Computed values

Compound	Symmetry	Method	Plasma energy ħω_p [eV]	√⟨v_F²⟩ [×10⁵ m/s]	Bulk resistivity × electron mean free path [×10⁻¹⁶ Ω m²]	Smallest intraband plasma frequency [eV]	Largest intraband plasma frequency [eV]	Resistivity–mean free path product along the best axis [×10⁻¹⁶ Ω m²]
intermetallic Ca2MgAl2	Immm, no. 71	r²SCAN	4.36	6.09	17.0	3.11	5.48	11.6
Ag2Co2US6	C2/m	r²SCAN	1.25	2.59	89.4	0.82	1.72	52.1
PtF6 (platinum hexafluoride)	Pnma, no. 62	r2SCAN+rVV10	0.76	0.54	50.4	0.69	0.79	47.1
La3Mg7Ge4	C2/m	r²SCAN	1.82	3.13	51.0	1.61	2.13	38.9